Relaxed structures from a DFT study of an ordered monolayer of the phosphonic acid C8H19O3P (R-PO(OH)2 → RPO3* + H2, R = octyl) on bare Pt(111)

They can include metastable forms, forms that only their symmetry keeps from distorting, and reference structures, such as a clean host or a free molecule. Many lattices were held, and may come from another functional. Learned potentials proposed many of the starting structures, and made any amorphous part.

A slab (8 C, 17 H, 3 O, 1 P and 12 Pt atoms), relaxed in rev-vdW-DF2 with the first 6 atoms held:
41
Lattice="-4.1634 2.4037 0 0 -4.8075 0 0 0 42" pbc="T T F"
Pt 0 -3.205 1
Pt -1.388 -0.801 1
Pt -2.776 1.603 1
Pt -2.776 -1.603 3.266
Pt 0 -1.603 3.266
Pt -1.388 0.801 3.266
Pt -2.772 0 5.522
Pt -1.386 -2.401 5.572
Pt 0 0 5.571
Pt -2.772 -3.189 7.831
Pt -0.01 -3.213 7.836
Pt -1.371 -0.808 7.855
O -4.07 -0.744 9.893
O -1.493 -0.739 9.93
O -2.784 1.492 9.88
P -2.788 0.009 10.356
C -2.877 0.089 12.15
H -1.68 -2.924 12.222
H -3.877 0.514 12.346
H -2.878 -0.943 12.543
H -0.824 0.436 12.758
C -1.799 0.955 12.807
C -2.169 -3.525 14.255
H -3.161 1.776 14.262
H -1.024 -1.697 14.399
H -2.3 0.344 14.827
H -0.182 -3.123 15.018
C -1.172 -2.628 14.981
H -2.612 -1.773 16.345
C -1.625 -2.272 16.396
H -0.482 -0.445 16.578
H -1.79 -3.202 16.973
C -0.653 -1.373 17.156
H -3.83 0.532 17.222
H -2.117 -0.501 18.48
C -1.141 -1.016 18.56
H -4.128 -1.602 18.806
H -1.337 -1.945 19.123
C -0.165 -0.141 19.34
H -3.362 1.751 19.48
H -0.557 0.114 20.338

A slab (8 C, 17 H, 3 O, 1 P and 12 Pt atoms), relaxed in rev-vdW-DF2 with the first 6 atoms held:
41
Lattice="-4.1634 2.4037 0 0 -4.8075 0 0 0 42" pbc="T T F"
Pt 0 -3.205 1
Pt -1.388 -0.801 1
Pt -2.776 1.603 1
Pt -2.776 -1.603 3.266
Pt 0 -1.603 3.266
Pt -1.388 0.801 3.266
Pt -0.002 -4.798 5.554
Pt -1.395 -2.405 5.554
Pt -2.767 -0.004 5.555
Pt -2.773 -3.191 7.828
Pt -0.009 -3.211 7.834
Pt -1.408 -0.788 7.854
O -0.003 -3.091 9.893
O -1.288 -0.857 9.932
O -2.874 1.547 9.878
P -4.156 0.8 10.354
C -4.037 0.762 12.149
H -3.084 -2.11 12.223
H -3.166 0.112 12.344
H -0.764 -2.161 12.543
H -0.607 0.311 12.742
C -3.834 2.131 12.803
C -3.379 -2.826 14.257
H -2.452 1.374 14.276
H -2.385 -0.912 14.403
H -4.129 1.396 14.823
C -3.113 -1.511 14.983
H -4.042 -0.909 15.017
H -1.647 -2.314 16.352
C -2.579 -1.717 16.4
H -1.589 0.196 16.571
H -3.296 -2.33 16.978
C -2.301 -0.42 17.153
H -3.233 0.175 17.215
H -0.801 -1.218 18.486
C -1.743 -0.645 18.559
H -0.789 -3.506 18.783
H -2.441 -1.283 19.13
C -1.494 0.65 19.325
H -2.431 1.217 19.457
H -1.075 0.459 20.325

A slab (8 C, 17 H, 3 O, 1 P and 12 Pt atoms), relaxed in rev-vdW-DF2 with the first 6 atoms held:
41
Lattice="-4.1634 2.4037 0 0 -4.8075 0 0 0 42" pbc="T T F"
Pt 0 -3.205 1
Pt -1.388 -0.801 1
Pt -2.776 1.603 1
Pt -2.776 -1.603 3.266
Pt 0 -1.603 3.266
Pt -1.388 0.801 3.266
Pt 0 -4.807 5.523
Pt -1.386 -2.403 5.571
Pt -2.774 -0.001 5.57
Pt -2.76 -3.21 7.831
Pt -4.161 -0.786 7.841
Pt -1.397 -0.808 7.851
O -4.161 -0.918 9.902
O -1.285 -0.745 9.924
O -2.871 1.657 9.878
P -4.153 -2.405 10.361
C -4.054 -2.43 12.165
H -3.014 -0.535 12.229
H -3.231 1.676 12.386
H -0.816 -0.482 12.556
H -0.525 -2.854 12.775
C -3.776 -1.074 12.82
H -2.393 -1.877 14.266
C -3.307 -1.251 14.265
H -2.279 0.645 14.422
H -4.062 -1.828 14.834
C -3.011 0.051 15.003
H -3.929 0.668 15.054
H -1.541 -0.782 16.349
C -2.468 -0.179 16.413
H -1.461 -3.083 16.609
H -3.185 -0.796 16.987
C -2.176 1.105 17.184
H -3.104 1.706 17.258
H -0.68 0.272 18.498
C -1.617 0.853 18.585
H -0.652 -2.017 18.835
H -2.318 0.211 19.147
C -1.354 -2.675 19.371
H -2.286 -2.106 19.523
H -0.927 -2.887 20.364

A slab (16 C, 34 H, 6 O, 2 P and 28 Pt atoms), relaxed in rev-vdW-DF2 with the first 14 atoms held:
86
Lattice="-9.7146 -2.4037 0 0 -4.8075 0 0 0 42" pbc="T T F"
Pt -6.939 -5.609 1
Pt -4.163 -5.609 1
Pt -8.327 -3.205 1
Pt -5.551 -3.205 1
Pt -2.776 -3.205 1
Pt 0 -3.205 1
Pt -1.388 -0.801 1
Pt -8.327 -6.41 3.266
Pt -6.939 -4.006 3.266
Pt -4.163 -4.006 3.266
Pt -1.388 -4.006 3.266
Pt -5.551 -1.603 3.266
Pt -2.776 -1.603 3.266
Pt 0 -1.603 3.266
Pt -5.557 -4.812 5.527
Pt -2.772 -4.833 5.532
Pt -9.711 -2.404 5.537
Pt -4.177 -2.404 5.536
Pt -1.367 -2.405 5.545
Pt -8.322 -4.81 5.599
Pt -6.952 -2.406 5.589
Pt -4.126 -5.638 7.836
Pt -5.526 -3.203 7.81
Pt -2.771 -3.232 7.774
Pt -1.415 -0.829 7.847
Pt -6.951 -5.632 7.872
Pt -8.315 -3.229 7.878
Pt -0.021 -3.207 7.858
O -6.785 -5.546 9.938
O -4.194 -5.545 9.915
O -5.477 -3.319 9.854
O -0.087 -3.344 9.93
O -8.475 -3.154 9.94
O -1.358 -0.766 9.924
P -5.487 -4.798 10.355
P -0.066 -0.027 10.388
H -4.171 -2.884 11.923
C -5.446 -4.627 12.142
C -0.083 -4.819 12.192
H -8.526 -5.478 12.291
H -3.321 -4.343 12.435
H -6.401 -4.143 12.411
H -1.045 -4.355 12.475
H -0.114 -1.064 12.528
H -5.435 -5.628 12.607
C -4.252 -3.767 12.583
H -7.679 -2.183 12.597
C -8.622 -6.451 12.807
H -3.204 -1.51 13.776
C -4.372 -3.312 14.036
H -5.34 -2.79 14.175
C -8.792 -6.227 14.314
H -2.268 -2.901 14.324
H -7.599 -4.429 14.36
H -0.048 -3.319 14.495
C -3.236 -2.381 14.459
H -4.407 -4.189 14.71
H -6.702 -5.89 14.781
H -8.855 -2.394 14.837
C -7.674 -5.379 14.923
H -2.211 -4.89 15.664
C -3.359 -1.903 15.904
H -4.333 -1.392 16.037
H -1.259 -1.472 16.191
C -2.234 -0.965 16.334
C -7.865 -5.056 16.406
H -6.68 -3.247 16.358
H -8.84 -4.551 16.546
H -3.389 -2.778 16.581
H -5.78 -4.68 16.861
H -7.924 -5.995 16.99
C -6.756 -4.167 16.971
H -1.173 -3.484 17.545
C -2.354 -5.304 17.784
H -3.327 -4.794 17.917
H -0.244 -0.075 18.123
C -1.218 -4.371 18.199
C -6.959 -3.779 18.436
H -5.734 -1.974 18.362
H -7.93 -3.259 18.541
H -2.38 -1.376 18.453
H -4.869 -3.41 18.949
C -5.84 -2.887 18.972
H -7.038 -4.694 19.051
H -1.331 -4.02 19.237
H -6.027 -2.577 20.012

A slab (16 C, 34 H, 6 O, 2 P and 28 Pt atoms), relaxed in rev-vdW-DF2 with the first 14 atoms held:
86
Lattice="-5.5512 -4.8075 0 1.3878 -7.2112 0 0 0 42" pbc="T T F"
Pt -4.163 -10.416 1
Pt -2.776 -8.012 1
Pt 0 -8.012 1
Pt -4.163 -5.609 1
Pt -1.388 -5.609 1
Pt -2.776 -3.205 1
Pt 0 -3.205 1
Pt -4.163 -8.814 3.266
Pt -1.388 -8.814 3.266
Pt -2.776 -6.41 3.266
Pt 0 -6.41 3.266
Pt -4.163 -4.006 3.266
Pt -1.388 -4.006 3.266
Pt 0 -1.603 3.266
Pt -1.405 -7.2 5.55
Pt 1.375 -7.204 5.535
Pt 0 -4.81 5.549
Pt -2.782 -9.623 5.578
Pt -4.155 -7.229 5.565
Pt -2.773 -4.79 5.552
Pt -1.377 -2.411 5.55
Pt -0.004 -8.007 7.774
Pt -4.192 -5.614 7.816
Pt -1.447 -5.629 7.835
Pt -4.157 -10.433 7.866
Pt -2.827 -8 7.893
Pt -2.807 -3.245 7.869
Pt -0.018 -3.185 7.855
O -0.054 -8.099 9.79
O -4.331 -10.427 9.946
O -1.361 -5.521 9.892
O 0.031 -3.339 9.93
O -2.796 -3.086 9.944
O -2.63 -8.037 9.978
P -1.328 -8.798 10.361
P -0.052 -4.83 10.379
H 0.785 -7.534 11.969
H -0.32 -2.037 11.97
C -1.03 -8.712 12.142
C -0.148 -4.856 12.187
H -3.619 -10.094 12.516
H -4.001 -8.373 12.528
H -1.661 -7.902 12.546
H -0.521 -5.857 12.465
H -0.935 -4.134 12.469
C -0.932 -1.257 12.452
H -2.772 -2.444 12.59
C -4.363 -9.359 12.871
H -4.09 -6.473 13.7
H -4.444 -4.75 13.721
C -0.635 -1.199 13.947
C -4.709 -5.708 14.207
C -4.429 -9.389 14.403
H 0.124 -7.636 14.43
H -0.918 -2.154 14.432
H -2.337 -9.851 14.659
H -2.699 -8.129 14.688
H 0.748 -5.568 14.737
H 0.382 -3.842 14.761
C -3.065 -9.111 15.041
H -2.237 -6.093 15.406
H -2.61 -4.371 15.446
C -4.339 -5.651 15.686
C -2.862 -5.338 15.923
H -4.594 -6.614 16.167
H -4.964 -4.891 16.193
C -3.02 -9.13 16.57
H -1.276 -7.857 16.713
H -2.294 -2.366 16.688
H -3.359 -10.113 16.946
H -3.732 -8.39 16.98
C -1.615 -8.836 17.103
H -0.358 -5.738 17.14
H -0.727 -4.005 17.172
C -2.476 -5.288 17.401
C -0.997 -4.976 17.617
H -2.728 -6.254 17.873
H -3.098 -4.532 17.912
C -1.5 -8.834 18.627
H -0.734 -4.94 18.686
H -0.751 -2.061 18.712
H 0.253 -7.538 18.771
H -1.831 -9.811 19.023
H -2.201 -8.089 19.049
C -1.467 -1.322 19.109
H -1.395 -1.343 20.207

A slab (16 C, 34 H, 6 O, 2 P and 28 Pt atoms), relaxed in rev-vdW-DF2 with the first 14 atoms held:
86
Lattice="-9.7146 -2.4037 0 0 -4.8075 0 0 0 42" pbc="T T F"
Pt -6.939 -5.609 1
Pt -4.163 -5.609 1
Pt -8.327 -3.205 1
Pt -5.551 -3.205 1
Pt -2.776 -3.205 1
Pt 0 -3.205 1
Pt -1.388 -0.801 1
Pt -8.327 -6.41 3.266
Pt -6.939 -4.006 3.266
Pt -4.163 -4.006 3.266
Pt -1.388 -4.006 3.266
Pt -5.551 -1.603 3.266
Pt -2.776 -1.603 3.266
Pt 0 -1.603 3.266
Pt -5.566 -4.802 5.514
Pt -2.76 -4.8 5.528
Pt -4.162 -2.426 5.543
Pt -8.352 -4.806 5.574
Pt -9.704 -2.402 5.586
Pt -6.944 -2.393 5.554
Pt -1.392 -2.388 5.571
Pt -6.929 -5.613 7.808
Pt -4.172 -5.581 7.766
Pt -5.527 -3.176 7.835
Pt -8.355 -3.176 7.873
Pt -2.821 -3.173 7.863
Pt -0.007 -3.18 7.882
Pt -1.423 -0.804 7.86
O -6.864 -5.505 9.854
O -8.177 -3.284 9.94
O -5.584 -3.276 9.906
O -2.756 -3.262 9.941
O -0.159 -3.271 9.944
O -1.486 -0.68 9.929
P -6.875 -4.026 10.352
P -1.461 -3.999 10.395
H -5.517 -5.91 11.908
C -6.809 -4.18 12.138
C -1.474 -4.033 12.2
H -0.179 -0.955 12.284
H -7.755 -4.668 12.43
H -4.677 -4.442 12.41
H -2.428 -4.516 12.477
H -9.067 -6.646 12.606
C -5.601 -5.026 12.568
H -6.799 -3.173 12.589
H -1.522 -2.986 12.551
C -0.288 -4.795 12.808
H -4.509 -2.454 13.759
C -5.712 -5.481 14.021
H -6.674 -6.014 14.158
C -0.46 -0.227 14.312
H -8.945 -4.405 14.354
H -3.607 -1.054 14.35
C -4.57 -1.591 14.453
H -1.421 -0.752 14.484
H -5.759 -4.603 14.693
H -0.546 -4.066 14.844
H -8.082 -2.929 14.797
C -9.045 -3.461 14.924
H -3.532 -3.883 15.66
C -4.726 -2.09 15.887
H -5.696 -2.618 15.983
C -3.602 -3.016 16.346
H -2.633 -2.487 16.257
H -8.015 -5.581 16.353
C -9.246 -3.802 16.401
H -0.496 -1.928 16.524
H -4.791 -1.224 16.573
H -7.16 -4.131 16.883
C -8.123 -4.669 16.973
H -9.335 -2.87 16.993
H -2.532 -5.294 17.569
C -3.779 -3.514 17.781
H -4.743 -4.051 17.856
C -2.641 -4.425 18.239
H -1.681 -3.884 18.233
C -8.338 -5.078 18.431
H -7.062 -2.041 18.366
H -9.295 -5.626 18.514
H -3.862 -2.646 18.461
C -7.204 -5.944 18.981
H -6.249 -5.393 18.981
H -8.453 -4.171 19.053
H -2.805 -4.805 19.26
H -7.403 -6.266 20.015

A slab (8 C, 17 H, 3 O, 1 P and 16 Pt atoms), relaxed in rev-vdW-DF2 with the first 8 atoms held:
45
Lattice="-5.5512 0 0 0 -4.8075 0 0 0 42" pbc="T T F"
Pt -2.776 -3.205 1
Pt 0 -3.205 1
Pt -4.163 -0.801 1
Pt -1.388 -0.801 1
Pt -4.163 -4.006 3.266
Pt -1.388 -4.006 3.266
Pt -2.776 -1.603 3.266
Pt 0 -1.603 3.266
Pt -5.546 -0.01 5.54
Pt -2.783 -0.01 5.538
Pt -4.166 -2.404 5.57
Pt -1.387 -2.445 5.57
Pt -4.17 -0.847 7.839
Pt -1.393 -0.808 7.798
Pt -2.754 -3.209 7.87
Pt -0.038 -3.208 7.896
O -2.864 -3.313 9.932
O -4.164 -0.728 9.9
O -5.468 -3.326 9.986
P -4.156 -4.055 10.395
H -2.431 -0.807 11.865
C -4.044 -4.19 12.185
H -1.905 -4.059 12.512
H -4.893 -0.018 12.495
H -4.188 -3.191 12.631
C -2.699 -0.016 12.59
H -1.011 -1.875 13.603
H -3.498 -1.419 14.024
C -2.729 -0.623 13.992
C -1.379 -1.208 14.409
H -0.637 -0.39 14.493
H -3.05 -4.671 14.732
H -5.208 -3.172 15.35
H -2.145 -2.821 15.626
C -1.427 -1.985 15.724
C -0.066 -2.531 16.156
H -4.904 -1.692 16.267
H -1.83 -1.334 16.524
H -3.862 -4.507 17.101
H -0.819 -4.172 17.343
C -0.112 -3.33 17.459
C -4.293 -3.859 17.883
H -3.585 -3.031 18.053
H -0.529 -2.692 18.261
H -4.352 -4.449 18.811

A slab (8 C, 17 H, 3 O, 1 P and 16 Pt atoms), relaxed in rev-vdW-DF2 with the first 8 atoms held:
45
Lattice="2.7756 4.8075 0 -2.7756 4.8075 0 0 0 42" pbc="T T F"
Pt 0 1.603 1
Pt -1.388 4.006 1
Pt 1.388 4.006 1
Pt 0 6.41 1
Pt 0 3.205 3.266
Pt -1.388 5.609 3.266
Pt 1.388 5.609 3.266
Pt 0 8.012 3.266
Pt 1.379 2.392 5.537
Pt -2.775 4.805 5.546
Pt -0.014 4.808 5.54
Pt 1.383 7.21 5.593
Pt 1.362 3.995 7.773
Pt -0.047 1.599 7.878
Pt -1.411 3.975 7.896
Pt -0.014 6.411 7.86
O 0.065 1.517 9.949
O -0.125 6.374 9.916
O -1.377 4.116 9.991
P -1.4 5.616 10.408
H 1.515 3.112 11.892
C -1.321 5.764 12.199
H -0.288 5.48 12.469
C 1.146 2.398 12.652
H 0.05 2.538 12.691
H -1.999 5.027 12.659
H 1.596 4.869 13.703
H 0.116 7.464 13.889
C -0.985 7.54 13.997
C 1.428 4.127 14.509
H 0.343 4.167 14.732
H -1.267 6.783 14.755
H -0.795 1.871 15.462
H -2.246 4.525 15.5
C 2.225 4.546 15.744
C 1.852 5.932 16.271
H 2.085 3.797 16.547
H 0.775 5.951 16.528
H -0.363 3.707 17.224
H -1.805 6.347 17.225
C -0.105 1.555 17.488
C -0.491 2.94 18.006
H -0.229 0.807 18.294
H -1.548 2.964 18.319
H 0.122 3.238 18.871

A slab (8 C, 17 H, 3 O, 1 P and 16 Pt atoms), relaxed in rev-vdW-DF2 with the first 8 atoms held:
45
Lattice="-5.5512 0 0 0 -4.8075 0 0 0 42" pbc="T T F"
Pt -2.776 -3.205 1
Pt 0 -3.205 1
Pt -4.163 -0.801 1
Pt -1.388 -0.801 1
Pt -4.163 -4.006 3.266
Pt -1.388 -4.006 3.266
Pt -2.776 -1.603 3.266
Pt 0 -1.603 3.266
Pt -2.772 -0.023 5.54
Pt -4.153 -2.425 5.557
Pt -1.395 -2.422 5.566
Pt 0 -0.046 5.552
Pt -5.543 -3.28 7.808
Pt -2.765 -3.254 7.839
Pt -4.182 -0.881 7.862
Pt -1.352 -0.878 7.891
O -2.785 -3.367 9.899
O -4.08 -0.786 9.928
O -1.474 -0.768 9.985
P -2.789 -0.043 10.394
H -4.532 -3.306 11.857
C -2.905 -4.714 12.183
H -2.062 -4.07 12.493
H -5.043 -0.059 12.509
C -4.257 -4.092 12.585
H -2.752 -0.902 12.634
H -0.433 -2.27 13.59
C -4.235 -3.478 13.984
H -3.482 -2.666 14.01
C -0.045 -2.919 14.402
H -0.767 -3.753 14.501
H -3.897 -4.227 14.727
H -1.817 -0.998 15.331
H -4.864 -1.268 15.59
C -0.006 -2.123 15.707
C -1.377 -1.607 16.147
H -2.063 -2.464 16.289
H -5.128 -2.752 16.511
H -3.188 -4.482 17.091
H -0.661 -4.717 17.276
C -1.333 -0.775 17.429
C -2.711 -0.288 17.875
H -3.384 -1.136 18.083
H -0.873 -1.376 18.235
H -2.651 -4.481 18.787
